Calculated properties

- Cd4MgSSe4 (space group Imm2, orthorhombic): PET-OMat-S (machine-learned potential) cell volume per atom 28 A^3/atom
- ScS2 (space group C2/m, monoclinic): MS0 cell volume per atom 20 A^3/atom